First-principles data

[r2SCAN+SOC] trigonal Hf2N3Y [P-3m1, #164], (11-20) face, t_film = 9.7 Å: work function = 3.1 eV
[r2SCAN meta-GGA] tetragonal AgAl5 [P4/mmm, #123]: lattice constant a = 2.860 Å, lattice constant c = 11.84 Å
[rVV10] tetragonal PdTa [P4/nmm, #129], (100) face, t_film = 8.2 Å: work function = 4.4 eV
[HSE06 hybrid DFT] NiAs-type SeTi [P63/mmc, #194], Fe substitutional on Ti, substituted fraction x = 1/18: density of states within about 0.4 eV of the Fermi level = 0.272 states/eV per atom, spin polarisation near the Fermi level = -3.95 %, net spin moment of the cell = 3.694 μB, largest spin moment on one atom = 3.054 μB